{"compound": "AlN(0001), with OH on three in four of the top Al atoms and H2O on the rest", "system": "recoil ejection of Al(OH) from the surface, kick along the outward normal to the group Al(OH) as a whole, which has 3 Al-N bonds to the surface and whose Al lies 2.28 Å below the highest atom, 1.00 nm² cell at 0 K", "method": "r2SCAN", "mean length of its Al-N bonds to the surface (before the kick) [Å]": 1.90, "Al-O bond length within the group (before the kick) [Å]": 1.75, "O-H bond length within the group (before the kick) [Å]": 0.96, "total Bader charge of the group (before the kick) [e]": 1.58, "Bader charge of the kicked Al (before the kick) [e]": 2.41, "mean Bader charge of the N bonded to it (before the kick) [e]": -2.39}